ωB97M-V/SMD//B3LYP-D4 with 12 explicit outer waters run on [HfF(OH)4(H2O)]⁻ in aqueous solution, octahedrally coordinated, singlet spin state finished: total intrinsic atomic orbital charge on the outer waters = -0.21 e
ωB97M-V//ωB97X-D3(BJ) run on homogeneous gas-phase protolytic reaction between W(NH2)2Br3 and NH3 producing W(NH2)3Br2 and HBr finished: Eckart tunneling factor at the highest transition state (100 °C) = 1, Eckart tunneling factor at the highest transition state (200 °C) = 1, Eckart tunneling factor at the highest transition state (300 °C) = 1, Eckart tunneling factor at the highest transition state (400 °C) = 1
HSE06 ΔSCF run on slab of GaN with Si3N4-covered polar faces, Si atom (bonded to 4 N at 1.70 to 1.87 Å; 3.1 Å from the defect's centre; 2.3 Å into the amorphous Si3N4 from the interface at the Ga face (0001) of GaN) at an N dangling bond (backed by two Si) (charge +1; 3.6 Å into the amorphous Si3N4 from the interface at the Ga face (0001) of GaN) in a stack (remark: atoms' shifts narrowly missed their lab check; one small model of the interface; the frozen core made Si's shifts 12% too large in test molecules) finished: core-level Si 2p binding-energy shift (relative to the mean line inside the amorphous Si3N4 without the defect) = 0.58 eV
r²SCAN+rVV10 run on polar orthorhombic (Pca21) HfO2 with Ce on 6.25% of the cation sites, clamped to the polar phase's (001) plane at +3% biaxial strain, in its own lowest orientation, one quasi-random Hf30Ce2O64 cell (remark: not checked against measurements) finished: shortest edge of the pseudocubic cell = 4.957 Å, middle edge of the pseudocubic cell = 5.197 Å, longest edge of the pseudocubic cell = 5.409 Å
DD-PBE0 on HSE06 geometries run on corundum (Al2O3), Hf_Al–Cl_O pair, charge +1, spin 1/2, about C1 symmetry, nucleus: Cl with 3 Al at 2.13 to 2.27 Å and 1 Hf at 2.37 Å, part of the defect, 2.37 Å from the atom with the most spin (remark: the isotropic part lacks core polarization) finished: isotropic ³⁵Cl hyperfine coupling a = -1.62 MHz, axial ³⁵Cl hyperfine coupling b (A∥ = a + 2b) = 1.40 MHz
r²SCAN run on a perfect crystal of C11b MoSi2, pulled normal to (103) at 0 K with the lateral lattice held and no shear, in its smallest cell, which allows no slip (remark: not checked against measurements) finished: ideal tensile strength (the highest normal stress) = 40.5 GPa
r²SCAN run on tantalum nitride (TaN) (P-62m, No. 189), ε-phase, shear on the (01-10) plane in the [2-1-10] direction, all other stresses relaxed finished: true shear stress (at 21% shear strain) = 32.1 GPa, true shear stress (at 24.5% shear strain) = 35.8 GPa, true shear stress (at 25.6% shear strain) = 36.2 GPa, true shear stress (at 28% shear strain) = 35.0 GPa
PBEsol on HSE06 geometries run on BN (F-43m), Si on B's site next to a vacancy of B, charge +1, spin 3/2, about Cs symmetry, nucleus: B with 4 N at 1.52 to 1.57 Å, 4.13 Å from the atom with the most spin, mean of 2 alike finished: isotropic ¹¹B hyperfine coupling a = -4.64 MHz, axial ¹¹B hyperfine coupling b (A∥ = a + 2b) = 0.95 MHz, quadrupole coupling eQVzz/h of ¹¹B = 0.47 MHz, net spin on the atom (in its Voronoi cell) = 0.002 electrons
binary-encounter-Bethe (BEB) theory on G0W0 levels//ωB97X-D3(BJ) run on gaseous furan (remark: not checked against measurements) finished: electron energy at the peak of the ionization cross section = 78 eV
r²SCAN on r²SCAN+rVV10 geometries run on monoclinic HfO2(001) hydroxylated to 7.6 bridged OH groups/nm², surface O atom (bonded to H and 2 Hf, and to Ta of the adsorbate; 0.1 Å above the adsorbate-free surface's top heavy atom) beside the adsorbed product of the step O-H* + Ta(NtBu)(NEt2)3 → O-Ta(NtBu)(NEt2)2* + HNEt2, adsorbed at an areal density of 0.95/nm² (remark: the product may have lower forms) finished: Bader charge of O (ground state) = -1.35 e, Bader charge of O (with the core hole, counting its charge) = -0.87 e
harmonic transition-state theory on rev-vdW-DF2 run on reaction Ni(CO)4* → Ni(CO)3* + CO* on Ni-terminated δ-Ni2Si(100) (axes b < a < c) precovered with 5.7 CH3 per nm², surface cell area 1.05 nm² (remark: this method missed its lab check on clean surfaces' barriers; the layer rearranges into a higher form than its reference, and a lower one may exist; it may split as it lands; the saddle is mainly another motion than the bond's breaking; may be too fast, as any rise to the separated fragments isn't counted) finished: log10 of the forward rate constant in s⁻¹ (200 °C) = 8.3, log10 of the forward rate constant in s⁻¹ (300 °C) = 9.0, log10 of the forward rate constant in s⁻¹ (400 °C) = 9.4
PBEsol with a finer k-mesh on r²SCAN+rVV10 geometries run on short-circuited Ru(0001)/Hf0.5Zr0.5O2(111)/Ru(0001) capacitor with a polar Pca2_1 film, 6 cation planes thick, ordered alloy, hcp Ru strained to fit the film, abrupt single-domain model, polarization counted from cubic fluorite, with Hf in place of all the outermost cations at its top interface, at the top electrode (remark: the same calculation in r2SCAN+rVV10 missed its lab check; includes any change in the interface's bonding) finished: change in the electron barrier on polarization switching (pointing away from the electrode minus toward it) = -0.15 eV
r²SCAN on HSE06 geometries run on 4H-SiC, Be_Si–Al_Si pair, 4H polytype, charge 0, spin 1/2, on the hexagonal site of Si and the quasi-cubic site of Si, about Cs symmetry, nucleus: Si with 4 C at 1.87 to 1.90 Å, 1.87 Å from the atom with the most spin, mean of 2 alike, the higher in isotropic coupling's size of 2 such (remark: the ground state is unsure; may be spin-contaminated; the isotropic part lacks core polarization) finished: isotropic ²⁹Si hyperfine coupling a = 15.4 MHz, axial ²⁹Si hyperfine coupling b (A∥ = a + 2b) = 0.45 MHz
r²SCAN+rVV10 run on β phase of the c(4×4) reconstruction of clean AlAs(001), reaction SiH4(g) → SiH3* + H* (dissociative adsorption) at the two atoms of one dimer (bare As and bare As), site on the central dimer of its block, 1.28 nm² cell (remark: this method missed its lab check on barriers; other bonds change too) finished: reverse barrier = 0.69 eV
HSE run on wurtzite ZnO (P6_3mc, No. 186), Na_Zn–Li_Zn pair, charge -1, spin 1/2, about C1 symmetry, nucleus: O with 1 Li at 1.93 Å and 3 Zn at 1.93 to 1.95 Å, 2.92 Å from the atom with the most spin finished: isotropic ¹⁷O hyperfine coupling a = -9.63 MHz, axial ¹⁷O hyperfine coupling b (A∥ = a + 2b) = -9.15 MHz, quadrupole coupling eQVzz/h of ¹⁷O = 2.56 MHz, field-gradient asymmetry η = 0.30, net spin on the atom (in its Voronoi cell) = 0.051 electrons, net s spin on the atom (in its PAW sphere) = 0.002 electrons
rev-vdW-DF2 run on HCO_ads → CO_ads + H_ads on aluminum-terminated NiAl(100) finished: C-H distance in the transition state (breaking bond) = 1.84 Å, magnitude of the transition state's imaginary frequency (rigid slab) = 775 cm-1, net Bader charge on the adsorbate in the transition state = -2.64 e, zero-point correction to the forward barrier = -0.16 eV
GGA-PBEsol run on W (Im-3m, No. 229), ordered alloy formed by replacing 1 out of every 16 W atoms with Ga, charge-neutral W15Ga cell with Pm-3m symmetry, uniaxial tensile loading along [100], all other stress components relaxed to zero (remark: not checked against measurements; earlier instabilities weren't tested) finished: ideal tensile strength (first peak of the true stress) = 24.0 GPa, engineering tensile strain at the peak stress = 12.5 %, change in the ideal tensile strength from the pure host's = -19.7 %
r²SCAN run on In-Ga-Zn oxide (amorphous, 1:1:2 metal atomic ratio), Zn atom (neighbours O at 1.86, 1.98 and 2.02 Å; H at 1.63 Å; nearest metal Ga at 2.90 Å; 1.63 Å from the defect) at interstitial H (charge -1; as H on metal; nearest metals Zn at 1.6 Å, In at 1.9 Å, Ga at 2.5 Å, Ga at 3.0 Å and Ga at 3.4 Å) (remark: not checked against measurements; a learned potential made the glass; usually not the lowest form at this charge; includes a lasting rearrangement of the glass; without the cell's charged background, about 0.2 eV higher per unit of positive charge; with the core hole its sign may differ) finished: initial-state Zn 1s binding-energy shift (relative to its element's mean in the defect-free film) = 0.18 eV, initial-state Zn 1s binding-energy shift (relative to the same atom without the defect) = 0.33 eV
HSE06 ΔSCF on r²SCAN+rVV10 geometries run on hydroxylated hexagonal La2O3(0001), with 10.0 OH per nm², C atom (in C6H17N2OZr; bonded to 2 H, N and C; one of 2 alike) of the adsorbed product of the step O-Zr(NEtMe)3* + H2O → O-Zr(NEtMe)2(OH)* + HNEtMe (earlier: Zr(NEtMe)4 binds at O-H and loses NEtMe as HNEtMe), coverage 0.83 per nm² (remark: not checked against measurements; one of several forms of this termination; the surface is metastable, as it has a lower form; the product may have lower forms; a little less sure, as it converged slowly) finished: core-level C 1s binding-energy shift (relative to C bonded to 2 H, N and C in gaseous Zr(NEtMe)4) = -1.30 eV
HSE06 on r²SCAN geometries run on amorphous InGaZnO4 quenched at 270 K/ps, O atom (bonded to 2 In and 2 Zn; to 2 In and 1 Zn without the defect; 2.73 Å from the defect) at an O vacancy with one H 3.0 Å away (charge -1; as H on metal; the missing O was bonded to 1 In, 1 Ga and 1 Zn; the metals nearest to the vacant site are Zn at 1.6 Å, In at 2.0 Å, Ga at 2.5 Å, Zn at 3.1 Å and Zn at 3.5 Å) (remark: such values missed their lab check; a learned potential made the glass; it may ionize in a larger cell; metals trap two of the electrons, and in HSE06 such forms are almost never as stable as charge +1; includes a lasting rearrangement of the glass) finished: quadrupole coupling C_Q of ¹⁷O = 1.18 MHz
RPBE run on a 5-atom Zn cluster on Ti(0001), unreacted with the surface (remark: the same calculation in r2SCAN+rVV10 missed its lab check; a larger cell may hold a lower, longer shape; the slab's magnetism may be an artefact; the heaped form may be barely stable, or a saddle) finished: energy of the heaped or upright form less the flat-lying form = 0.95 eV
LAK with a full core hole on r²SCAN geometries run on amorphous In-Zn oxide (In:Zn = 1:5), O atom (neighbours Zn at 1.97 Å (which has 4 O), Zn at 2.01 Å (5 O), Zn at 2.01 Å (4 O), In at 2.21 Å (5 O)), defect-free, quenched sample 4, 1 eV broadening, energy scale calibrated to ZnO's measured peak (remark: such values missed their lab check; a learned potential made the glass) finished: onset of the O K-edge absorption (where the cross-section reaches 0.25 Mb) = 531.63 eV, centroid of the O K-edge absorption (over 528 to 548 eV) = 538.56 eV, peak energy of the O K-edge absorption (1st of 4 peaks) = 533.0 eV, peak energy of the O K-edge absorption (2nd of 4 peaks) = 535.2 eV, peak energy of the O K-edge absorption (3rd of 4 peaks) = 538.4 eV, peak energy of the O K-edge absorption (4th of 4 peaks) = 542.4 eV
r²SCAN run on diffusive transport of zirconium along the Σ3[1-10](112) symmetric tilt GB in molybdenum (bcc) (remark: this method missed its lab check) finished: activation energy including any defect formation (along [1-10]) = 3.99 eV, activation energy including any defect formation (along [11-1]) = 4.05 eV, activation energy in the easiest direction minus the bulk's = -0.35 eV, activation energy in the easiest direction minus the bulk's, plus the segregation energy = -0.41 eV
rev-vdW-DF2 run on Hhfac adsorbed on Rh(100), Hhfac: hexafluoroacetylacetone (enol) finished: shortest bond from adsorbate O to surface Rh = 2.08 Å, shortest bond from adsorbate C to surface Rh = 2.07 Å, longest O-C bond length within the adsorbate = 1.42 Å, longest C-C bond length within the adsorbate = 1.53 Å, longest C-F bond length within the adsorbate = 1.36 Å